* Hf(NH2)Cp2Cl adsorbed on Hf/N-terminated HfN(100): rev-vdW-DF2 shortest Hf–N bond length between adsorbate and surface 2.27 Å, shortest bond between an Hf atom of the adsorbate and an Hf atom of the surface 3.19 Å, shortest C–Hf bond length between adsorbate and surface 2.44 Å, shortest Cl–Hf bond length between adsorbate and surface 2.59 Å, shortest N–Hf bond length between adsorbate and surface 2.26 Å, longest intra-adsorbate Hf-C bond length 2.77 Å